First-principles data

Within GGA-PBEsol, α-PbO2-type germanium(IV) oxide is found to have a conduction-band effective mass of 0.18 m_e.
trigonal K$_3$NaS$_2$O$_8$ [P$\bar{3}$m1, no. 164] (under 2.5 GPa pressure) was studied in GGA-PBE, where its conduction-band effective mass equals 0.52 m_e.
rhombohedral Cs$_2$LiLuCl$_6$ [R$\bar{3}$m, no. 166] was studied in r²SCAN, where its conduction-band effective mass equals 1.43 m_e.
Within AM05, a sheet of Cd3ZnBr8 (on the lattice of Cd3ZnCl8) (remark: doubtful) is found to have a conduction-band effective mass of 0.46 m_e.
Pb6OS5 [C2/m] was studied in r²SCAN (remark: doubtful), where its conduction-band effective mass equals 0.16 m_e.
Within RPBE, orthorhombic AgBF$_4$ (silver fluoborate) [Cmcm, no. 63] is found to have a conduction-band effective mass of 0.68 m_e.
defect chalcopyrite zinc gallium sulfide (uniaxial [100] strain of +1%, laterally clamped) was studied in GLLB-SC, where its conduction-band effective mass equals 0.25 m_e.
Within rev-vdW-DF2, KAsO2 [R-3m] is found to have a conduction-band effective mass of 0.37 m_e.